Simulation summary

Q: What does DFT-PBEsol give for TaNb2Mo2Rh [I4mm] (at 8 GPa)?
A: The lowest q = 0 optical phonon frequency ν_opt (minus sign if imaginary) is 77.75 cm⁻¹.

Q: What does DFT-PBEsol give for Hf2GaN [P63/mmc]?
A: The lowest q = 0 optical phonon frequency ν_opt (minus sign if imaginary) is 57.94 cm⁻¹, the phonon-limited basal-plane resistivity at 300 K is 20.04 μΩ-cm, the phonon contribution to the c-axis resistivity at 300 K is 23.30 μΩ-cm, the electron-phonon coupling constant λ is 0.351 and the electron mean free path λ (300 K) is 8.377 nm.

Task: estimate the DFT (r2SCAN) result for MgPd5 [Cmmm] (+2.4% biaxial strain in the (001) plane).
Answer: lowest q = 0 optical phonon frequency ν_opt (minus sign if imaginary) 103.8 cm⁻¹

Q: What does PET-OMat-S (machine-learned potential) give for LiCdSBr [P3m1]?
A: The lowest q = 0 optical phonon frequency ν_opt (minus sign if imaginary) is 44.46 cm⁻¹, the lattice thermal conductivity (κxx + κyy + κzz)/3 at 300 K is 4.840 W/m·K, the κ_lat ⊥ c at 300 K is 5.367 W/m·K, the c-axis component of the lattice thermal conductivity tensor at 300 K is 3.788 W/m·K and the average lattice thermal conductivity of the isotopically pure crystal at 300 K is 4.917 W/m·K.